## interstitial Ir in amorphous SiOCN containing 11% H, defect charge +1, E_F at mid-gap, mean over cells (lowest-energy site in each)
DD-PBE0 on r2SCAN geometries results
remark: not checked against measurements; the glass is a bond-switching model
solution energy (against a free Ir atom): -2.74 eV

## a-Ga2O3, random O atom, pristine
r2SCAN with half a core hole results
remark: such values missed their lab check; a learned potential made the glass
onset of the O K-edge absorption (where the cross-section reaches 0.25 Mb, with 1 eV broadening, calibrated to ZnO's measured peak, mean over the 5 sites where it's bonded to 4 Ga): 532.90 eV
centroid of the O K-edge absorption (over 528 to 548 eV, with 1 eV broadening, calibrated to ZnO's measured peak, mean over 64 sites): 539.43 eV
centroid of the O K-edge absorption (over 528 to 548 eV, with 1 eV broadening, calibrated to ZnO's measured peak, lowest of 64 sites): 538.68 eV
centroid of the O K-edge absorption (over 528 to 548 eV, with 1 eV broadening, calibrated to ZnO's measured peak, highest of 64 sites): 539.87 eV
scatter (1σ) of the centroid of the O K-edge absorption (over 64 sites): 0.24 eV
centroid of the O K-edge absorption (over 528 to 548 eV, with 1 eV broadening, calibrated to ZnO's measured peak, mean over the 3 sites where it's bonded to 2 Ga): 538.83 eV

## abstraction reaction Pt(CH3)2(CO)2 + Cl → Pt(CH2)(CH3)(CO)2 + HCl in the gas phase
ωB97X-D3(BJ) results
Hirshfeld charge on the Pt in the first product: 0.25 e
Cl-H distance (new bond in the second product): 1.28 Å
Cl-H Mayer bond order (new bond in the second product): 0.99
Hirshfeld charge on the Cl in the second product: -0.13 e

## combined attack of H3PO4 and H3O⁺ on a Si(CH3)2(NH2)-NHSiH3 cluster representing SiCN with Si–N bond rupture in aqueous medium, extra explicit H2O: 3, etchant: 1 mol/L, preassociated, mechanism: associative
r2SCAN-D4/SMD//B3LYP-D4 results
remark: this method missed its lab check
Gibbs energy of the reactant complex relative to the separated reactants (25 °C): -38.0 kJ/mol
Gibbs energy of the first intermediate relative to the separated reactants (adduct, 25 °C): -30.5 kJ/mol
Gibbs energy of the second transition state relative to the separated reactants (H transfer, 25 °C): -26.3 kJ/mol
Gibbs energy of the second intermediate relative to the separated reactants (adduct, 25 °C): -55.7 kJ/mol
Gibbs energy of the third transition state relative to the separated reactants (Si-N breaks, 25 °C): -48.6 kJ/mol
Gibbs energy of the product complex relative to the separated reactants (25 °C): -83.2 kJ/mol

## bare (101) surface of anatase TiO2, C atom (bonded to H, 2 C and Co; one of 5 alike) of intact adsorbed CoCp(CO)2, coverage = 0.86/nm2
r2SCAN ΔSCF on r2SCAN+rVV10 geometries results
remark: its lab check passed, but had no case like this
core-level C 1s binding energy (from the vacuum level of the adsorbate-free surface, calibrated to one measured line): 290.49 eV

## one H atom on free-standing monolayer h-BN with a 21.8° tilt grain boundary of pentagons and heptagons containing B–B bonds, at the saddle point for crossing the sheet, with one of the relaxed defect's two inequivalent sides defined as upper
r2SCAN+rVV10 results
net spin moment: 1 μB

## (100) facet of LiF, ligand transfer F* + ZrCl4 → Cl* + ZrFCl3, which hands Cl to a top Li atom (originally bonded to 5 F), 1.18 nm² surface cell
ωB97M-V//r2SCAN+rVV10 results
remark: r2SCAN+rVV10 missed its lab check on barriers; no saddle was found
activation barrier (from the adsorbed state): 1.04 eV

## Cu diffusion in bulk Al
DFT (PBEsol) results
remark: the same calculation in r2SCAN missed its lab check
migration barrier of the pair of substitutional Cu and a vacancy on Al sites: 0.59 eV

## surface reaction SiH3CH3* → SiH2CH3* + H* on the (110) face of CsCl-type RuSi with mixed Ru–Si termination and 6.2 preadsorbed CO per nm², surface cell area 0.97 nm²
RPBE//rev-vdW-DF2 results
remark: not checked against measurements; it may split as it lands
reaction energy (each species adsorbed separately): -0.23 eV

## amorphous indium zinc oxide with an atomic In:Zn ratio of 5:1, In atom (with a share of the trapped electrons; neighbours O at 2.14, 2.22, 2.27, 2.30 and 2.43 Å; nearest metal Zn at 2.68 Å; 1.85 Å from the defect) at an O vacancy (charge 0; the missing O was bonded to 1 In and 2 Zn; nearest metals Zn at 1.6 Å, Zn at 1.6 Å, In at 1.8 Å, In at 3.1 Å and In at 3.6 Å)
HSE06 on r2SCAN geometries results
remark: such values missed their lab check, which had only other elements; a learned potential made the glass
quadrupole coupling C_Q of ¹¹⁵In: -272 MHz
field-gradient asymmetry η: 0.26

## bilayer CdI2 (parallel, AbC BcA stacking), stacking sequence read from the bottom up, capital letters denote anions
r2SCAN+rVV10 results
remark: not checked against measurements
valence band maximum relative to the vacuum above (at 0.18 of the way from Γ to M): -6.590 eV
share of the valence band maximum on layer 1 from the bottom: 50 %
share of the valence band maximum on layer 2 from the bottom: 50 %
conduction band minimum relative to the vacuum above (at M): -3.922 eV
share of the conduction band minimum on layer 1 from the bottom: 50 %
share of the conduction band minimum on layer 2 from the bottom: 50 %

## surface reaction Si(CH3)3(N(C(CH3)(NCH3))(CH3))(a) → Si(CH3)2(N(C(CH3)(NCH3))(CH3))(a) + CH3(a) on Co(0001)
harmonic transition-state theory on optB88-vdW//rev-vdW-DF2 results
remark: the same calculation in rev-vdW-DF2 missed its lab check on barriers
log10 of the forward rate constant in s⁻¹ (200 °C): 2.6
log10 of the forward rate constant in s⁻¹ (300 °C): 4.3
log10 of the forward rate constant in s⁻¹ (400 °C): 5.4
log10 of the backward rate constant in s⁻¹ (300 °C, per site at unit coverages): -2.1
log10 of the reaction probability per collision from the gas (300 °C): -4.6